Calculated properties

compound & symmetry & system & experimental value & method & remark & result \\
\hline
alpha-cristobalite silica & P41212 & (001) slab, film 8.8 angstroms in thickness & SiO2 (phase not stated): electron affinity 0.9 eV & optB88-vdW & - & conduction band minimum below the vacuum level 4.2 eV \\
Ba5As2 & C2/c & (001) slab, film 8.6 angstroms in thickness & - & DFT-HSE06 & doubtful: it includes the strain energy of another functional's geometry & surface energy 0.4 J m-2 \\
ZnMoO4 & P2/c & Sn substituting for Zn, 1 in 4 & undoped ZnMoO4 (wolframite, P2/c): band gap 3.22 eV & DFT-PBEsol & - & theoretical maximum gap around the Fermi energy 2.013 eV; theoretical E_gap (HOMO-LUMO) 0.055 eV \\
TiHf2Te6 & P-3m1 & Se incorporated on the Te sublattice (site 1 of 3), 1 out of 24 & - & rVV10 & - & energy of substitution -0.7 eV \\
Sn2PtSc6 & P31m & neutral Sc vacancy (14-fold site), 27-atom simulation cell, with respect to the elemental phases & - & DFT-r2SCAN & - & defect formation enthalpy ΔHf 2.2 eV \\
AlMn2O6 & P-31m & - & - & DFT-PBEsol & - & S-wave velocity of the polycrystalline material 5.020 km s⁻¹; Debye temperature from elastic constants 803.3 K \\
SnGe4 & C2/m & neutral Ge vacancy (site 4 of 4), Sn-rich case, periodic cell with 30 atoms & - & r2SCAN+rVV10 & - & defect formation enthalpy ΔHf 2.7 eV \\
Zn2Au4LaMg & R-3m & Mn incorporated on the Mg sublattice, 1 out of 4 & - & DFT-r2SCAN & - & density of states N(E) averaged over approximately EF ± 0.4 eV 0.408 states/eV per atom; spin polarization near EF -3.45 %; net magnetic moment of the simulation cell (spin only) 4.365 μB; maximum atom-resolved spin moment 4.295 μB \\
TaVRh6 & P4/mmm & - & - & DFT-HSE06 & - & density of states N(E) averaged over approximately EF ± 0.4 eV 0.397 states/eV per atom \\
ZnMg5O6 & P-4m2 & (110) slab, film 11.9 angstroms in thickness & - & DFT-r2SCAN & - & ionization potential 5.2 eV \\
Ga7N2P5 & I-4m2 & Cd substituting for Ga (site 4 of 4), 14.3% Cd & - & r2SCAN+rVV10 & doubtful & net magnetic moment of the simulation cell (spin only) 0.209 μB; maximum atom-resolved spin moment 0.121 μB \\
Ga3PtSr3Ge2 & P-62m & (10-10) slab, film 18.6 angstroms in thickness & - & DFT-HSE06 & - & workfunction 2.8 eV \\
SnZn2GeAs4 & I-4 & - & - & DFT-r2SCAN & - & GH 39.86 GPa; Young's modulus (Voigt–Reuss–Hill average) 99.69 GPa; highest phonon frequency at q = 0 for the cell used in the calculation 260.4 cm^-1; energy of mixing ΔE_mix (reference states: ZnSnAs2 and ZnGeAs2, both in space group I-42d) 6.115 meV atom⁻¹; Hill-averaged Poisson ratio 0.251; polycrystalline longitudinal elastic wave velocity vl 4.700 km s⁻¹ \\
Ca2Ir2In & P4/mbm & (100) surface, 6.9 Å film & - & DFT (LDA) & - & density of states N(E) averaged over approximately EF ± 0.2 eV 0.704 states/eV per atom \\
CaI2 (calcium iodide) & R-3m & neutral Ca interstitial, cell size N_atoms = 36 & - & rVV10 & - & net magnetic moment of the simulation cell (spin only) 0.086 μB; maximum atom-resolved spin moment 0.012 μB \\
BaPtGe3 & I4mm & (100) surface, 9.1 Å film & - & DFT-HSE06 & - & theoretical band-gap energy 0.0 eV \\
IrRu2Hf3 & P4/mmm & neutral Hf vacancy (next to 8 Ru), cell size N_atoms = 24 & - & DFT-r2SCAN & - & average nearest-neighbor outward relaxation at the defect site 0.042 angstrom; largest displacement of a host atom 0.167 angstrom \\
orthorhombic BeSiN2 & Pna21 & (010) surface, 14.4 Å film & - & DFT-HSE06 & - & average nearest-neighbor distance 1.708 angstrom; film thickness t from the outermost nuclear positions 12.93 angstrom; smallest interatomic separation 1.614 angstrom \\
SnGe3O8 & Pmmm & Al incorporated on the Ge sublattice (site 3 of 3), 1 out of 9 & - & DFT-r2SCAN & - & lattice constant a 2.959 angstrom; lattice parameter b 6.352 angstrom; length of lattice vector c 6.394 angstrom; average distance from the dopant site to its 6 nearest neighbors 1.914 angstrom; volumetric strain based on volume per atom -0.113 % \\
Cu3Si (tricopper silicide) & P63/mmc & (0001) slab, film 6.1 angstroms in thickness & - & DFT-PBEsol & doubtful & workfunction 4.9 eV \\
RhZnLaGe2 & I-4m2 & - & - & DFT-r2SCAN & - & density of states N(E) averaged over approximately EF ± 0.4 eV 0.506 states/eV per atom \\
Ga4ZnMgO8 & R3m & neutral Zn-on-Mg antisite defect, 56-atom simulation cell, with respect to the elemental phases & - & DFT (LDA) & doubtful: it includes the strain energy of another functional's geometry & defect formation enthalpy ΔHf 2.8 eV \\
Sn3Pd12Ta & P4/mmm & Sb incorporated on the Sn sublattice (site 2 of 2), 1 out of 6 & - & DFT-PBEsol & - & density of states N(E) averaged over approximately EF ± 0.4 eV 0.351 states/eV per atom \\
Ta8Pt & I4/mmm & - & - & TM & - & density of states N(E) averaged over approximately EF ± 0.4 eV 0.842 states/eV per atom \\
InZnMg3 & C2/m & (001) slab, film 9.3 angstroms in thickness & - & DFT-PBEsol & - & workfunction 4.2 eV \\
Sc3GaO & Cmcm & (110) surface, 12.7 Å film & - & r2SCAN+D3(BJ)-ATM & - & workfunction 3.1 eV \\
Hg5S2Te3 & I-4m2 & I incorporated on the S sublattice, 1 out of 10 & - & DFT-r2SCAN & doubtful & energy of substitution -0.4 eV \\
Pt7ScCa2P3 & I-4m2 & neutral Sc-on-Pt antisite defect (site 2 of 4), 26-atom simulation cell, with respect to the elemental phases & - & PET-OMat-S (machine-learned potential) & - & defect formation enthalpy ΔHf 0.6 eV \\
Bi3Sr4Ba2O2 & I4/mmm & - & - & MACE-MPA-0 (machine-learned potential) & - & C44 16.27 GPa; Hill-averaged Poisson ratio 0.223; polycrystalline longitudinal elastic wave velocity vl 3.091 km s⁻¹; S-wave velocity of the polycrystalline material 1.845 km s⁻¹; Debye temperature from elastic constants 188.4 K \\
TiNb2Se6 & C2/m & two-dimensional crystal, 2 ML & - & rVV10 & - & theoretical band-gap energy 0.0 eV \\
monoclinic WO3 & P21/c & Sc substituting for W (site 1 of 2), 1 in 8 & - & vdW-DF2 & - & maximum atom-resolved spin moment 0.466 μB \\
HCoO2 & R-3m & (10-10) slab, film 8.2 angstroms in thickness & - & BEEF-vdW & - & workfunction 6.0 eV \\